Computed values

At the DD-r2SCANH with spin-orbit coupling level, tetragonal Zn$_2$SnSiP$_4$ (space group I$\bar{4}$, tetragonal) shows a smallest vertical gap relative to the band gap E$_g$, both from DD-r2SCANH of 0.27 eV.

According to DD-r2SCANH with spin-orbit coupling, triclinic AgZn$_3$InS$_5$ (space group P1, triclinic) has a smallest vertical gap relative to the band gap E$_g$, both from DD-r2SCANH of 0.00 eV.

According to DD-r2SCANH with spin-orbit coupling, orthorhombic In$_2$AlN$_3$ (space group Cmc2$_1$, orthorhombic) has a smallest vertical gap relative to the band gap E$_g$, both from DD-r2SCANH of 0.00 eV.

At the DD-r2SCANH with spin-orbit coupling level, tetragonal Cu$_2$MgSnTe$_4$ (space group I$\bar{4}$2m, tetragonal) shows a smallest vertical gap relative to the band gap E$_g$, both from DD-r2SCANH of 0.00 eV.

According to DD-r2SCANH with spin-orbit coupling, zinc-blende cadmium telluride (space group F$\bar{4}$3m, cubic) has a smallest vertical gap relative to the band gap E$_g$, both from DD-r2SCANH of 0.00 eV.

According to DD-r2SCANH with spin-orbit coupling, monoclinic Ga2S3 (space group Cc) has a smallest vertical gap relative to the band gap E$_g$, both from DD-r2SCANH of 0.00 eV.

According to DD-r2SCANH with spin-orbit coupling, orthorhombic Sr$_2$Sc$_2$O$_5$ (space group Ima2, orthorhombic) has a smallest vertical gap relative to the band gap E$_g$, both from DD-r2SCANH of 0.00 eV.

According to DD-r2SCANH with spin-orbit coupling, Sr3Zr2O7 (space group I4/mmm) has a smallest vertical gap relative to the band gap E$_g$, both from DD-r2SCANH of 0.27 eV.

According to DD-r2SCANH with spin-orbit coupling, monoclinic BaSnO$_2$ (space group C2/c, monoclinic) has a smallest vertical gap relative to the band gap E$_g$, both from DD-r2SCANH of 0.07 eV.

At the DD-r2SCANH with spin-orbit coupling level, AlGeSe3 (space group P-31m) shows a smallest vertical gap relative to the band gap E$_g$, both from DD-r2SCANH of 0.25 eV.

According to DD-r2SCANH with spin-orbit coupling, monoclinic potassium lutetium tungstate (KLuW$_2$O$_8$) (space group C2/c, monoclinic) has a smallest vertical gap relative to the band gap E$_g$, both from DD-r2SCANH of 0.02 eV.

At the DD-r2SCANH with spin-orbit coupling level, monoclinic Li$_2$Ba$_2$HfS$_5$ (space group C2/m, monoclinic) shows a smallest vertical gap relative to the band gap E$_g$, both from DD-r2SCANH of 0.34 eV.

At the DD-r2SCANH with spin-orbit coupling level, Sc2O2(TeO3) (space group P21/c) shows a smallest vertical gap relative to the band gap E$_g$, both from DD-r2SCANH of 0.12 eV.

According to DD-r2SCANH with spin-orbit coupling, monoclinic ZrWO$_5$ (space group C2/c, monoclinic) has a smallest vertical gap relative to the band gap E$_g$, both from DD-r2SCANH of 0.04 eV.

According to DD-r2SCANH with spin-orbit coupling, orthorhombic RbAgO$_2$ (space group Cmcm, orthorhombic) has a smallest vertical gap relative to the band gap E$_g$, both from DD-r2SCANH of 0.41 eV.

At the DD-r2SCANH with spin-orbit coupling level, wurtzite ZnO (space group P63mc) shows a smallest vertical gap relative to the band gap E$_g$, both from DD-r2SCANH of 0.00 eV.